r2SCAN gives Mg3Ir2In2(01-12) (space group R-3m, no. 166) a surface energy of 1.10 J m-2.
r2SCAN predicts that orthorhombic YTiO3(010) (remark: may be polar) has a surface energy of 1.60 J m-2.
r2SCAN gives X2-LSO(20-1) (space group C2/c, no. 15) a surface energy of 1.19 J m-2.
r2SCAN+rVV10 gives chalcopyrite lithium indium diselenide(101) a surface energy of 0.58 J m-2.
r2SCAN gives the (010) surface of Bi4Ta2O11 (space group P-1) a surface energy of 0.59 J m-2.
As measured, Si3N4 (phase not stated) has a mean surface energy of 1.8 J/m² (clean powder). r2SCAN+rVV10 predicts that β-silicon nitride(11-20) has a surface energy of 2.36 J m-2.
r2SCAN+rVV10 predicts that the (13-1) surface of CuSn2As3 (space group Cc) has a surface energy of 0.76 J m-2.
r2SCAN+rVV10 gives the (112) surface of Tl4As2O7 (space group C2/c) a surface energy of 0.38 J m-2.
r2SCAN predicts that the (11-21) surface of HP-Bi2O3 (space group P31c) has a surface energy of 0.47 J m-2.
r2SCAN gives stannite-type CZTS(001) a surface energy of 0.41 J m-2.
r2SCAN gives the (02-21) surface of InGaTe (space group P3m1) a surface energy of 0.28 J m-2.
r2SCAN gives Fe2Be(103) (space group I4/mcm, no. 140) a surface energy of 2.79 J m-2.